Simulation summary

DFT-r2SCAN predicts that ZnAl2S4 (zinc aluminum sulfide) (space group I-42m) has a volumetric mass density of 2.84 g/cm^3, a signed distance to the hull of all other phases (positive above) of 15 meV per atom and a cohesive energy of the solid of 4.11 eV per atom. When ZnAl2S4 (wurtzite, P63mc) is measured, the density is 2.65 g/cm³ (experimental density).